WSrK2O5 in C2; r²SCAN; D_calc: 4.40 g/cc; energy relative to competing phases: 115 meV per atom; cohesive energy: 5.25 eV atom⁻¹
Y2O2(CN2) in P-3m1; HSE; computed smallest direct gap: 5.20 eV
KB5O9H2 in P21/c; r²SCAN; r2SCAN electronic dielectric constant: 2.38
KNaBa2Fe2O6 in P-3m1; the learned potential PET-OMATPES, at its own relaxed structure and not DFT's; MLIP-relaxed volume: 17.66 A^3/atom; E_f (MLIP energies, MLIP-relaxed geometries): -1.944 eV atom⁻¹; energy relative to competing phases from a machine-learning potential at its own optimized geometries: 187 meV per atom
Cs3Bi2Br9 (cesium bismuth bromide) in P-3m1; r²SCAN+rVV10; D_calc: 4.82 g/cc; energy relative to competing phases: -19 meV per atom; cohesive energy: 2.91 eV atom⁻¹; vs observed: density = 4.65 g/cm³
Sn13Nb in P2/m; r²SCAN (remark: the magnetic order is undecided); maximum local moment m_max: 0.33 Bohr magnetons; magnetization: 0.01 T; Fermi-level spin polarization magnitude: 2 %; energy of the lowest non-ferromagnetic order relative to the ferromagnetic state: 0.0 meV per magnetic atom
FeCrO4 (iron(II) chromate) in I41md; r²SCAN+U; D_calc: 4.92 g/cc; N(E_F): 0.214 per eV per atom
InBaO2F in P-6m2; r²SCAN; V/N: 19 A^3/atom
Bi2PbS4 in R-3m; HSE; computed VBM–CBM gap: 1.3 eV
Lu7Sc5O18 in P21/c; HSE; formation energy per atom: -3.6 eV atom⁻¹
Hf4OsCu3 in Im-3m; GGA-PBE; V/N: 17 A^3/atom
Cr5Na3O8 in R-3m; r²SCAN+U; energy relative to competing phases: 33 meV per atom